Task: estimate the GGA-PBEsol result for CoFe$_{3}$Mo (P1, #1).
Answer: net magnetization 1.57 Bohr magnetons per atom

Q: What does MGGAC give for a (10-10) film of Cd$_{2}$Pr (about 9 Å thick, with Li for the outermost Cd)?
A: The net magnetization is 1.16 Bohr magnetons per atom.

Task: estimate the HSE result for the (100) face of Cu$_{5}$Ni$_{4}$Co (C2/m, #12) (12.4 Å film).
Answer: net magnetization 0.53 Bohr magnetons per atom

Task: estimate the r2SCAN-L result for Fe$_{2}$Ru$_{2}$V$_{3}$ (R$\bar{3}$m, #166).
Answer: net magnetization 0.55 Bohr magnetons per atom

Task: estimate the r²SCAN result for Cu$_{4}$Mn$_{3}$Ge$_{2}$ (P$\bar{6}$2m, #189).
Answer: net magnetization 1.19 Bohr magnetons per atom

Q: What does r2SCAN+D3(BJ) give for the (11$\bar{2}$0) face of RhRb$_{2}$F$_{6}$ (P$\bar{3}$m1, #164) (5.9 Å film)?
A: The net magnetization is 0.11 Bohr magnetons per atom.

Task: estimate the GGA-PBEsol result for Mn4PSb2As (Pm).
Answer: net magnetization 0.90 Bohr magnetons per atom

Task: estimate the GGA-PBEsol result for the (100) face of zircon-type VGdO$_{4}$ (7.2 Å film).
Answer: net magnetization 1.17 Bohr magnetons per atom